{"formula": "La₅NiPb₃", "sg": "P6₃/mcm", "xc": "r²SCAN", "cell volume per atom [Å³ per atom]": 32.2}
{"formula": "Sr₃Ga₃Ge₂TaO₁₄", "sg": "P321", "xc": "HSE", "remark": "without LO-TO splitting", "highest optical phonon frequency at Γ [cm-1]": 843}
{"formula": "MgZn₄Se₅", "sg": "I4̄", "case": "temperature: 300, grain: 20", "xc": "Boltzmann equation in the hybrid HSE06", "direction-averaged lattice thermal conductivity κ_lat at 300 K from the HSE06 phonon BTE [W m⁻¹ K⁻¹]": 12.70, "lattice thermal conductivity along the least conductive direction at 300 K (BTE, HSE06) [W m⁻¹ K⁻¹]": 12.29, "max-to-min anisotropy ratio of the phonon thermal conductivity at 300 K from HSE06 BTE calculations": 1.05, "average phonon linewidth-to-frequency ratio at 300 K from the Boltzmann transport equation with HSE06 [%]": 0.89, "relative coherence contribution to the lattice thermal conductivity at 300 K (BTE, HSE06) [%]": 1.14, "average lattice thermal conductivity at 300 K for a grain size of 20 nm (HSE06) [W m⁻¹ K⁻¹]": 2.69}
{"formula": "LaTa₇O₁₉", "sg": "P6̄c2", "xc": "HSE", "calculated band gap E_g [eV]": 4.75}
{"formula": "ZrHg", "sg": "P4/mmm", "xc": "r²SCAN", "calculated band gap E_g [eV]": 0.00}
{"formula": "Sr₂GaTaO₆", "sg": "I4/m", "xc": "HSE", "heat of formation [eV per atom]": -2.86}
{"formula": "Ti3Sn2O10", "sg": "Cmm2", "xc": "HSE", "Δn at 193 nm (HSE06 bands)": 0.099, "real part of the complex refractive index at 193 nm from HSE06 bands": 2.01}
{"formula": "Zr₄AlGe(110)", "sg": "I422", "xc": "r²SCAN", "E_surf [J/m^2]": 2.12}
{"formula": "Rh3Cu2Sb", "sg": "P-3m1", "xc": "r²SCAN", "heat of formation [eV per atom]": -0.21}
{"formula": "HgBeTe2", "sg": "I-42d", "case": "temperature: 600, carriers: electrons, doping: 19", "xc": "r²SCAN", "effective polar optical phonon energy ħω_po [meV]": 13, "longitudinal elastic constant c_l (input to AMSET) [GPa]": 82}
{"formula": "BiBO₃", "sg": "P2₁/c", "xc": "r2SCAN+rVV10", "compression modulus [GPa]": 71}
{"formula": "BaGdCuO₂(BO₃)", "sg": "P4bm", "xc": "r²SCAN", "heat of formation [eV per atom]": -2.72}
{"formula": "Ca₅Ta₄O₁₅", "sg": "P3̄c1", "xc": "r2SCANh", "heat of formation [eV per atom]": -3.28}
{"formula": "Li₄Ti₅O₁₂", "sg": "C2/c", "xc": "HSE", "cell volume per atom [Å³ per atom]": 10.3}
{"formula": "Ca2SiO4", "sg": "P-3m1", "xc": "Boltzmann equation in the hybrid HSE06", "fraction of the lattice thermal conductivity due to wave-like tunneling at 300 K with the HSE06 hybrid functional [%]": 10.02, "max-to-min anisotropy ratio of the phonon thermal conductivity at 300 K from HSE06 BTE calculations": 2.21, "lattice thermal conductivity along the least conductive direction at 300 K (BTE, HSE06) [W m⁻¹ K⁻¹]": 2.79, "mean relative phonon linewidth at 300 K (HSE06) [%]": 2.2, "direction-averaged lattice thermal conductivity κ_lat at 300 K from the HSE06 phonon BTE [W m⁻¹ K⁻¹]": 3.91}
{"formula": "Ca₂BeSi₂O₇", "sg": "P4̄2₁m", "xc": "DD-RSH-CAM", "calculated band gap E_g [eV]": 9.13}
{"formula": "Ba₂ThSe₄", "sg": "Pbam", "xc": "a fit to the RPA's screening (on r2SCAN's bands)", "screening parameter μ [Å⁻¹]": 1.20}
{"formula": "SrNb₂O₆", "sg": "Pbcn", "xc": "Boltzmann equation in the hybrid HSE06", "relative coherence contribution to the lattice thermal conductivity at 300 K (BTE, HSE06) [%]": 15.17, "max-to-min anisotropy ratio of the phonon thermal conductivity at 300 K from HSE06 BTE calculations": 2.21, "κ_L along the lowest-κ_L direction (HSE06, 300 K) [W m⁻¹ K⁻¹]": 2.17, "average phonon linewidth-to-frequency ratio at 300 K from the Boltzmann transport equation with HSE06 [%]": 2.34, "direction-averaged lattice thermal conductivity κ_lat at 300 K from the HSE06 phonon BTE [W m⁻¹ K⁻¹]": 3.24}
{"formula": "SnGeSe₂", "sg": "R3m", "xc": "vdW-DF-cx", "cell volume per atom [Å³ per atom]": 24.3}
{"formula": "olivine-type Mg₂SnS₄", "xc": "r²SCAN", "elastic shear modulus [GPa]": 29, "Young's modulus [GPa]": 73}
{"formula": "LaIr₆B₄", "sg": "P6/mmm", "xc": "r²SCAN", "theoretical density [g/cm³]": 14.04, "E_compound − E_competing phases [meV atom⁻¹]": 20, "E_coh per atom [eV per atom]": 7.02, "DOS at the Fermi level [per eV per atom]": 0.24}
{"formula": "LiTa₃O₈", "sg": "C2/c", "xc": "r²SCAN", "theoretical density [g/cm³]": 8.18, "E_compound − E_competing phases [meV atom⁻¹]": -10, "E_coh per atom [eV per atom]": 7.05}
{"formula": "Pb₃Mn₅V₂O₁₆(011̄3)", "sg": "P3̄m1", "xc": "r2SCAN+U", "remark": "perhaps lowered by a distortion", "E_surf [J/m^2]": 0.72}
{"formula": "pyroxene-type BiGaO₃", "xc": "AMSET without the carriers' screening of phonons (r2SCAN's bands fitted to HSE06's, with spin-orbit coupling)", "μ_h (AMSET, 600 K) [cm²/Vs]": 1, "p-type PF_max (AMSET, 600 K) [μW/(cm K²)]": 3.0, "Seebeck coefficient calculated with AMSET at 600 K and a hole concentration of 10¹⁹ cm⁻³ [uV/K]": 507, "peak p-type ZT at 600 K with an assumed lattice thermal conductivity": 0.16, "μ_h (AMSET, 600 K, second-best axis) [cm²/Vs]": 1, "polar optical phonon scattering rate of holes in the pure crystal at 600 K [per ps]": 738.9}